| Crystal | Theory | Remark | Hopping diffusion barrier in the easiest direction [eV] |
|---|---|---|---|
| Os adatom on Cu(111) | RPBE | the same calculation in r2SCAN+rVV10 missed its lab check on barriers | 0.037 |